DFT results

compound  space group  case  method  remark  electron work function [eV]
Au3Ag (0001)  P63/mmc, hexagonal  film 9.6 angstroms in thickness  r²SCAN+rVV10  -  4.99
V2In (100)  I4/mmm, tetragonal  film 4.7 angstroms in thickness  DFT (PBEsol)  -  3.74
Ti3S (110)  Cmcm, orthorhombic  film 9.4 angstroms in thickness  r2SCAN meta-GGA  -  3.29
ZrCoBC (100)  P4/nmm, tetragonal  film 10.1 angstroms in thickness  optB86b-vdW  -  4.53
Hf3Rh2PdGaAl2 (010)  Amm2, orthorhombic  film 12.4 angstroms in thickness  r2SCAN meta-GGA  -  4.21
Ta3W2Mo3 (100)  Immm, orthorhombic  film 4.8 angstroms in thickness  r2SCAN meta-GGA  -  3.76
LaYAgCu  P4mm  (110) surface, 7.5 Å film  HSE06 hybrid DFT  -  3.04
Ca3Pd2Sn3 (010)  C2/m, monoclinic  film 9.2 angstroms in thickness  AM05  doubtful: the cells may differ in a second way, such as a distortion that only some of them made, so their differences needn't come from the stated change  2.20